Compound, Case, Theory, Remark, Result
elementary step C2H4* → 2CH2* on the Mo(321) surface, -, r2SCAN+rVV10//rev-vdW-DF2, the same calculation in rev-vdW-DF2 missed its lab check, activation barrier from the adsorbed reactant 0.86 eV; energy of the transition state relative to the gas-phase reactant -1.23 eV
c-C5H5(a) → c-[CCHCHCHCH](a) + H(a) on Ru(10-15), -, rev-vdW-DF2, this method missed its lab check, activation barrier from the adsorbed reactant 0.40 eV
BH3* → BH2* + H* on Rh(111) precovered with 4.0 Cl/nm², periodic surface cell of 1.01 square nanometres, RPBE//rev-vdW-DF2, -, "activation barrier from the adsorbed reactant 0.11 eV; reverse activation barrier from the separately adsorbed products 0.12 eV; energy of the transition state less that on the clean surface, both relative to the gas 0.45 eV"